{"formula": "a-InGaZnO4 (low density, 5.53 g/cc)", "case": "O atom (bonded to 1 In, 1 Ga and 1 Zn at 1.84 to 2.06 Å), defect-free, quenched sample 5", "xc": "r2SCAN", "remark": "such values missed their lab check; a learned potential made the glass", "quadrupole coupling C_Q of ¹⁷O [MHz]": 4.98, "field-gradient asymmetry η": 0.50}